First-principles data

PBE run on TbNiPtGe (space group No. 14), spin-unpolarized finished: B0 = 123 GPa